First-principles data

At the PBE0-D3(BJ)//ωB97X-D3(BJ) level, the gas-phase reaction between CoCl2 and CH3 yielding CoCl and CH3Cl by abstraction (remark: the same calculation in ωB97M-V missed its lab check on activation energies; the saddle lies below the separated products; part of the path wasn't followed, so the barrier may be higher) shows a transition-state enthalpy at 298 K (relative to the separated reactants, triplet path) of 3.1 kJ/mol.